Computed values

formula  symmetry  case  theory  remark  result
Cu (copper)  Fm-3m, no. 225  ordered W-for-Cu substitution (1 per 16 Cu sites), Cu15W (neutral, Im-3m), loaded in tension along [110] with the transverse and shear stresses relaxed  r2SCAN  not checked against measurements; earlier instabilities weren't tested  ideal tensile strength (first peak of the true stress) 4.70 GPa; engineering tensile strain at the peak stress 6.9 %; change in the ideal tensile strength from the pure host's -13.5 %
[1-210] symmetric tilt grain boundary with (10-13) boundary plane in hcp Ru  -  0 K tensile test along the GB normal without lateral cell relaxation, 450 eV cutoff, 44-site bicrystal with a minimum width of 2.7 Å and a boundary every 13 Å  PBEsol  not checked against measurements; usually a few % past an instability  ideal tensile strength (the highest normal stress) 40.2 GPa
bcc W (perfect crystal)  -  uniaxial tension normal to (112) at 0 K, lateral lattice fixed, no shear, minimal cell (slip suppressed)  PBEsol  not checked against measurements  ideal tensile strength (the highest normal stress) 52.3 GPa